## YVS4 [P-1], at 3 GPa
r2SCAN+D3(BJ) results
volume: 22.0 Å³ per atom

## orthorhombic Al₃NPAs [Imm2], under biaxial strain of -3% in the (001) plane
r²SCAN results
energy relative to the unstrained cell: 16.61 meV/atom
mean in-plane stress, positive in tension: -5.304 GPa

## TiRu2P2 [I4/mmm]
LDA results
formation energy: -0.72 eV per atom

## trigonal HgZn₃SSe₃ [P3m1]
GGA-PBEsol results
remark: without LO-TO splitting
highest zone-center phonon: 310 cm⁻¹